First-principles data

When the reaction O-H* + SiHCl3 → O-SiHCl2* + HCl on methylated amorphous SiO2 (a model of SiOCH), with 2.8 Si-CH3 and 1.4 OH per nm² (1.45 nm² cell) is calculated with r2SCAN+rVV10 (remark: this method missed its lab check on barriers; a higher saddle may lie on the way; one patch of a glass that a learned potential made; the slab may have a lower form), the E$_{a}$ from the adsorbed state is 0.91 eV and the transition-state level, with the zero of energy at the separated reactants is 0.42 eV.
When the etch step (*Ge)(*Si)SiCl2 + HCl(g) → (*Si)SiCl3 + *GeH (HCl breaking the Si-Ge back bond; once the site has reacted with 1 Cl2; Ge in place of one of the site's Si neighbours) on Si(100)-(2×1):Cl with one Cl on each dimer atom (1.18 nm² surface cell) is calculated with HSE06-D3(BJ)//r2SCAN+rVV10 (remark: r2SCAN+rVV10 missed its lab check on barriers; includes the strain of a crowded layer), the intrinsic activation energy (relative to the adsorbed reactant) is 1.48 eV, the relative energy of the transition state, with the separated reactants as zero is 1.34 eV, the reverse barrier is 2.20 eV and the maximum energy climb along the reaction path, from any state to a later one is 1.48 eV.